| Crystal | Space group | Method | Result |
|---|---|---|---|
| Bi5Ge2O12 | C2/m | r²SCAN | mean Bader charge on bismuth atoms 2.02 e; mean Bader charge on germanium atoms 2.49 e; mean Bader charge on oxygen atoms -1.26 e |
| Ca2Ni3RuSi4 | P-4m2, tetragonal | r²SCAN | mean Bader charge on calcium atoms 1.38 e; mean Bader charge on nickel atoms -0.71 e; mean Bader charge on ruthenium atoms -1.20 e; mean Bader charge on silicon atoms 0.14 e |
| K2MgHfS4 | P2/m, monoclinic | r²SCAN | mean Bader charge on potassium atoms 0.80 e; mean Bader charge on magnesium atoms 1.71 e; mean Bader charge on hafnium atoms 2.30 e; mean Bader charge on sulfur atoms -1.40 e |
| Rb3ZrTe3 | C2/m, monoclinic | r²SCAN+rVV10 | mean Bader charge on rubidium atoms 0.79 e; mean Bader charge on zirconium atoms 1.44 e; mean Bader charge on tellurium atoms -1.27 e |